Computed values

trigonal Te (space group P3121), Ge on Te's site by HSE → r<sub>min</sub>(Ge–Te), charge state q = -1 2.72 Å, Ge displacement from the ideal lattice site, charge state -1 0.12 Å, r<sub>min</sub>(Ge–Te), charge state q = -2 2.75 Å, Ge displacement from the ideal lattice site, charge state -2 0.16 Å
substitutional Ge on the Mo site in freestanding 2H-MoTe<sub>2</sub> monolayer by HSE (remark: such sites, shapes and spins missed their lab check) → separation between the Ge atom and its closest neighbour, Te, for q = -2 2.67 Å, Bader charge of the Ge atom in charge state -2 0.39 e